Computed values

We ran HSE on the (010) surface of NaMn3O6 in C2/m (thickness t = 12.6 Å) and found that its electron affinity χ is 3.68 eV.

We ran optPBE-vdW on Cd-site Ge (Ge(Cd)) in hexagonal CdS (1-in-18 replacement) and found that its theoretical widest band gap in the vicinity of the Fermi level is 0.744 eV and its theoretical E_LUMO − E_HOMO is 0.744 eV. Experiment gives undoped CdS (wurtzite, P63mc) a band gap of 2.42 eV (at Γ).